Computed values

[r²SCAN+rVV10 with HSE06 band edges] loellingite FeAs₂ (101)/cubic CoCr₂O₄ (100) heterointerface: valence band offset of FeAs₂ with respect to CoCr₂O₄ = 0.99 eV, conduction band offset of FeAs₂ with respect to CoCr₂O₄ = -1.54 eV
[r²SCAN+rVV10 with HSE06 band edges] orthorhombic CaTiO₃ (010)/cubic SrMnO₃ (100) heterointerface: valence band offset of CaTiO₃ with respect to SrMnO₃ = -0.32 eV, conduction band offset of CaTiO₃ with respect to SrMnO₃ = 1.65 eV
[r²SCAN+rVV10 with HSE06 band edges] hexagonal BN (0001)/rhombohedral CuAlO₂ (01-12) heterointerface: valence band offset of BN with respect to CuAlO₂ = -1.13 eV, conduction band offset of BN with respect to CuAlO₂ = 0.89 eV
[r²SCAN+rVV10 with HSE06 band edges] cubic Y₂Ti₂O₇ (110)/cubic GeTe (110) heterointerface: valence band offset of Y₂Ti₂O₇ with respect to GeTe = -3.79 eV, conduction band offset of Y₂Ti₂O₇ with respect to GeTe = 0.43 eV
[r²SCAN+rVV10 with HSE06 band edges] antiperovskite Sr₃BiN (110)/cubic Lu₂O₃ (110) heterointerface: valence band offset of Sr₃BiN with respect to Lu₂O₃ = 4.27 eV, conduction band offset of Sr₃BiN with respect to Lu₂O₃ = -0.72 eV
[r²SCAN+rVV10 with HSE06 band edges] monoclinic Al₂O₃ (100)/orthorhombic LaYO₃ (100) heterointerface: valence band offset of Al₂O₃ with respect to LaYO₃ = -0.52 eV, conduction band offset of Al₂O₃ with respect to LaYO₃ = -0.24 eV
[r²SCAN+rVV10 with HSE06 band edges] rhombohedral LaCuO₂ (01-12)/tetragonal BaSe₃ (100) heterointerface: valence band offset of LaCuO₂ with respect to BaSe₃ = -0.32 eV, conduction band offset of LaCuO₂ with respect to BaSe₃ = 1.64 eV
[r²SCAN+rVV10] tetragonal CuAlS₂ (110)/cubic ZnS (110) heterointerface: valence band offset of CuAlS₂ with respect to ZnS = 0.95 eV